Calculated properties

With GGA-PBEsol, we obtain for GeSi5 in Pmn2_1 a volume of 20.4 Å^3/atom.
Calculations on BiIn2Se3S in C2/m with r2SCAN meta-GGA yield a volume of 28.6 Å^3/atom.